Simulation summary

PBEsol gives Cl at the Σ9 (221)[1-10] symmetric tilt grain boundary in fcc Cu (one solute atom per 0.77 nm²) (remark: the same calculation in r2SCAN missed its lab check) an impurity segregation energy from substitutional solution in bulk copper, energetically most favourable site (negative if bound) of -0.70 eV.